First-principles data

Ag_5 cluster on the clean RuAl(110) surface, lowest-energy 2D structure, lying flat by DFT (PBEsol) => shortest Ag-Ag bond length in the cluster 2.83 Å, shortest distance to a surface Al atom 2.59 Å, Bader net charge on the supported cluster (positive = electron-deficient) -0.95 e, total Hirshfeld spin moment of the cluster 0.0 μ_B, E$_{adh}$ (vs. isolated cluster at its as-adsorbed geometry, positive if bound) 8.45 eV
S on Si's site with added H near the interface of pseudomorphic Si0.75Ge0.25 on Si(001), d$_{int}$ = 3.3 Å (in Si$_{0.75}$Ge$_{0.25}$, from interface #1) by r2SCAN meta-GGA (remark: one site in one model; shallow levels aren't counted) => equilibrium charge state with E$_F$ = E$_{VBM}$ of Si$_{0.75}$Ge$_{0.25}$ 1 e, stable defect charge state at E$_F$ = E$_C$ of Si$_{0.75}$Ge$_{0.25}$ 0.00 e